Calculated properties

rev-vdW-DF2 run on HfHCp(NH) adsorbed on Hf/N-terminated HfN(100) finished: smallest bond length between Hf of the adsorbate and N of the surface = 2.18 Å, shortest adsorbate-surface Hf-Hf bond length = 3.08 Å, smallest bond length between H of the adsorbate and Hf of the surface = 2.02 Å, smallest bond length between N of the adsorbate and Hf of the surface = 2.14 Å, longest hafnium-carbon bond length in the adsorbate = 2.55 Å, longest C-C bond length in the adsorbate = 1.43 Å